r2SCAN+rVV10//rev-vdW-DF2 run on Ru(dmbd)(CO)3 adsorbed on Al-terminated RuAl(100) precovered with 1.9 CH3CH(CH2)CH3 per nm², 1.61 nm² cell, dmbd: 2,3-dimethylbutadiene (remark: the same calculation in rev-vdW-DF2 missed its lab check on clean surfaces) finished: energy of adsorption (negative = exothermic) = -1.42 eV, weakening of adsorption relative to the clean surface (positive if weaker) = -0.18 eV
optB88-vdW//rev-vdW-DF2 run on Al(N(CH3)2)3 adsorbed on Al/Cu-terminated η2-CuAl(001) (axes b < c < a) (remark: the same calculation in rev-vdW-DF2 missed its lab check) finished: energy of adsorption (negative = exothermic) = -3.15 eV, formation energy w.r.t. Al(s) + CH4(g) + NH3(g) + H2(g) = 1.48 eV
r2SCAN+rVV10//rev-vdW-DF2 run on atomic F adsorbed on Ru/Si-terminated CsCl-type RuSi(110) precovered with 10.3 F per nm², 0.97 nm² cell (remark: the same calculation in rev-vdW-DF2 missed its lab check on clean surfaces; the surface itself rearranges; the layer rearranges into a lower form than its reference; an adsorbed state may be short-lived; the search may have missed a lower arrangement of the layer; may include a further rebuilding of the surface; the layer is metastable) finished: energy of adsorption (negative = exothermic) = -4.09 eV, weakening of adsorption relative to the clean surface (positive if weaker) = 0.42 eV
r2SCAN+rVV10//rev-vdW-DF2 run on MoHCp(CO)3 adsorbed on Mo(110) precovered with 9.1 NH per nm², 1.75 nm² cell (remark: the same calculation in rev-vdW-DF2 missed its lab check on clean surfaces; an adsorbed state may be short-lived; it may split as it lands; the layer has a lower arrangement that the search missed) finished: energy of adsorption (negative = exothermic) = -4.81 eV, weakening of adsorption relative to the clean surface (positive if weaker) = 1.17 eV
RPBE-D3//r2SCAN+rVV10 run on HNMe2 adsorbed on Ge(111), with one Cl on each top Ge atom, coverage 0.80 per nm², intact (remark: not checked against measurements; the gap nearly closes, so it's sensitive to the cell and method) finished: adsorption energy, defined as E(adsorbate/surface) − E(surface) − E(free adsorbate) = -0.25 eV
rev-vdW-DF2 run on O3 adsorbed on the Ru(0001) surface precovered with 2.9 × 10^14 CH2CHCH2/cm², 1.02 nm² cell (remark: this method missed its lab check on clean surfaces; a stray imaginary mode, so a lower structure may lie near; an adsorbed state may be short-lived; it may split as it lands) finished: energy of adsorption (negative = exothermic) = -3.64 eV
RPBE-D3//r2SCAN+rVV10 run on ZnEt2 adsorbed on GaN(10-10), with one OH on each top Ga and one H on each top N, coverage 1.01 per nm², intact (remark: not checked against measurements) finished: adsorption energy, defined as E(adsorbate/surface) − E(surface) − E(free adsorbate) = -0.78 eV
rev-vdW-DF2 run on CO2 adsorbed on the Ir(111) surface precovered with 7.8 × 10^14 CO/cm², 1.03 nm² cell (remark: this method missed its lab check on clean surfaces) finished: energy of adsorption (negative = exothermic) = -0.16 eV, weakening of adsorption relative to the clean surface (positive if weaker) = 0.01 eV